First-principles data

Within r2SCAN meta-GGA, Cu7 Ga1 Si2 (#139) is found to have a reflectivity at 450 nm of 29 %, a reflectivity at 550 nm of 83 %, a reflectivity at 633 nm of 89 % and a reflectivity at 650 nm of 89 %.

Cu6 Ge1 Zn5 (#10) was studied in r2SCAN meta-GGA, where its reflectivity at 450 nm equals 60 %, its reflectivity at 550 nm equals 69 %, its reflectivity at 633 nm equals 74 % and its reflectivity at 650 nm equals 75 %.

Within r2SCAN meta-GGA, Co2 Pd2 Pt1 (#71) is found to have a reflectivity at 450 nm of 63 %, a reflectivity at 550 nm of 65 %, a reflectivity at 633 nm of 67 % and a reflectivity at 650 nm of 68 %.

Ir1 Sn4 Sr2 Zn3 (#115) was studied in r2SCAN meta-GGA, where its reflectivity at 450 nm equals 51 %, its reflectivity at 550 nm equals 57 %, its reflectivity at 633 nm equals 54 % and its reflectivity at 650 nm equals 52 %.